First-principles data

r2SCAN gives Sc2SbTe (space group Pmmn) (on the lattice of Sc2SbSe) a K_0 of 102 GPa.